Calculated properties

At the GGA-PBEsol level, ScW5 (space group P2/m) shows a mean density of states in a window of roughly ±0.4 eV centred on E$_{F}$ of 0.675 states/eV per atom.